formula, space group, system, theory, remark, surface energy γ [J/m2]
Zr4NbSi4(010) slab, Pnma, -, r2SCAN, -, 1.6
NaBa2Ca2B3N6, C2/m, (11-2) surface, r2SCAN, -, 1.0
MgPt2Al(221) slab, Fm-3m, -, r2SCAN, -, 1.3
KGaSe2(110) slab, I4/mcm, -, r²SCAN+rVV10, -, 0.3
Ba2Mg2Pd3Ag12(01-12) slab, R-3m, -, r2SCAN, -, 0.9
Ca3Lu2Ge5(201) slab, Pnma, -, r2SCAN, -, 0.9
copper metaphosphate(100) slab, P2/c, -, r²SCAN+U+rVV10, -, 0.2
Mg3HfSn4I18(11-29) slab, P3, -, r2SCAN, -, 0.1
Ba2Pt, Pnma, (010) surface, r²SCAN+rVV10, -, 0.4
Ba6Ti3Te2O18(110) slab, Cm, -, r2SCAN, -, 0.8
spinel Li2MgMn3O8(100) slab, -, another cut, r2SCAN, may be polar, 1.4
CsNdSe2(10-11) slab, P63/mmc, -, r²SCAN+rVV10, -, 0.6
Na22Sb7S31(11-1) slab, P1, -, r2SCAN, -, 0.3
Pt2CuB(102) slab, Pnma, -, r2SCAN, -, 1.4
Tb5Ag2Sb(100) slab, I4/mcm, -, r²SCAN+rVV10, -, 1.2
Na3Ta8N12(001) slab, C2/m, -, r2SCAN, -, 1.0